DFT results

| Compound | System | Theory | Remark | Result |
|---|---|---|---|---|
| charge-compensated La/Ce co-doped polar orthorhombic HfO2 (Pca2_1) with La on 12.5% and Ce on 6.25% of cation sites and vacancies on 3.12% of O sites | zero stress, single Hf26La4Ce2O62 SQS, single domain, axis 1 ∥ long axis, axis 3 ∥ P (fluorite reference) | LDA | not checked against measurements; the polar phase is strongly distorted | stress-form piezoelectric constant (e33) -0.69 C/m2; stress-form piezoelectric constant (e31) -0.16 C/m2; stress-form piezoelectric constant (e32) -0.58 C/m2; stress-form piezoelectric constant (e15) 0.31 C/m2; stress-form piezoelectric constant (e24) 0.57 C/m2 |
| Ta(NH2)Br* dissociation to Ta(NH2)* + Br* over ε-TaN(10-11) with N termination | - | rev-vdW-DF2 | this method missed its lab check | activation barrier relative to the adsorbed reactant 0.62 eV |
| α-cristobalite SiO2(101) with 4.9 single silanols per nm² | reaction O-Zr(C5H5)(NMe2)2* + H → O-Zr(C5H5)(NMe2)* + HNMe2 (ligand's removal by a hydrogen atom; following O-H* + ZrCp(NMe2)3 → O-Zr(C5H5)(NMe2)2* + HNMe2; the grafted Zr is bonded to one O of the surface), 1.63 nm² cell | ωB97M-V//r2SCAN+rVV10 | not checked against measurements; other bonds change too | reverse reaction barrier relative to the adsorbed product state 1.90 eV; overall activation energy, largest rise from any state to a later one, with desorption included 1.25 eV |
| amorphous InGaZnO4 (a-InGaZnO4) | O atom (bonded to 1 In, 1 Ga and 1 Zn; 2.71 Å from the defect) at an O vacancy holding one H (charge -1; as H on metal; the missing O was bonded to 2 Ga and 1 Zn; nearest metals Ga at 1.6 Å, Zn at 1.6 Å, Ga at 1.9 Å, Zn at 3.6 Å and Ga at 3.8 Å) | r2SCAN | such values missed their lab check; a learned potential made the glass; metals trap two of the electrons, and in HSE06 such forms are almost never as stable as charge +1; includes a lasting rearrangement of the glass | ¹⁷O C_Q 3.21 MHz; electric field gradient asymmetry parameter 0.89 |
| amorphous In-Ga-Zn oxide (In:Ga:Zn = 1:2:1) | O atom (bonded to 2 In and 2 Ga; 3.66 Å from the defect) at an O vacancy holding one H (charge +1; as H on metal; the missing O was bonded to 1 In, 2 Ga and 1 Zn; nearest metals Ga at 1.8 Å, In at 2.0 Å, Ga at 2.5 Å, Zn at 2.6 Å and Ga at 3.7 Å) | HSE06 on r2SCAN geometries | such values missed their lab check; a learned potential made the glass | ¹⁷O C_Q 2.38 MHz |
| amorphous In-Ga-Zn oxide (In:Ga:Zn = 2:2:1) | Ga atom (bonded to 4 O at 1.80 to 1.98 Å), defect-free, quenched sample 3 | LAK on r2SCAN geometries | such values missed their lab check; a learned potential made the glass | gallium-71 quadrupolar coupling C_Q 28.2 MHz |
| Mo(110) surface with a 1/2 ML (2×1) oxygen overlayer in threefold sites | surface Mo atom (bonded to 2 O and 10 Mo, and to C of the adsorbate; 1.1 Å below the adsorbate-free surface's top heavy atom) beside intact adsorbed HfCp2Me2, surface coverage 0.89 nm⁻² | r2SCAN ΔSCF on r2SCAN+rVV10 geometries | its lab check passed, but had no case like this; at best metastable, as a reacted form is lower | binding energy Eb of the molybdenum 3d5/2 level with respect to the Fermi energy after calibration to one experimental line 228.34 eV; Mo 3d5/2 binding energy shift relative to the substrate peak 0.45 eV; Mo 3d5/2 XPS shift due to initial-state effects, measured from the substrate's own peak 0.52 eV; final-state contribution to the Mo 3d5/2 core-level shift relative to the substrate peak -0.07 eV |
| charge-compensated Y/Si co-doped polar orthorhombic HfO2 (Pca2_1) with Y on 12.5% and Si on 6.25% of cation sites and vacancies on 3.12% of O sites | fully relaxed, one Hf26Y4Si2O62 SQS, uniform shift-across (SA) switching path through Pbcm, O passing through the cation planes | r2SCAN+rVV10 | the polar phase is strongly distorted | mean anion travel with respect to the cation sublattice 0.811 Å; average dynamical charge per anion along the switching path -2.01 e |